Calculated properties

Ca3Pt8Ag (R3m, no. 160); r²SCAN; G: 67.9 GPa; tensile modulus: 178 GPa; Poisson ratio (ν): 0.31; mass per unit volume: 13.6 g cm⁻³; bulk modulus B: 155 GPa; universal anisotropy index A^U: 0.27
NiIn3 (Cmcm, no. 63); r²SCAN; Ni–In nearest-neighbor distance: 2.70 Å
Fr3Fe2Br8 (Cm, no. 8); HSE06; calculated lowest direct bandgap: 0.98 eV; calculated band gap including spin-orbit coupling: 0.98 eV
Ba2LaTeO6 (I4/m, no. 87); r²SCAN; plasma frequency: 1.91 eV; rms band velocity at the Fermi level: 2.93 ×10⁵ m/s; λ × ρ_0: 41.4 ×10⁻¹⁶ Ω m²; smallest principal plasma frequency: 1.86 eV; max. plasma freq.: 2.01 eV; ρλ product along the best axis: 35.9 ×10⁻¹⁶ Ω m²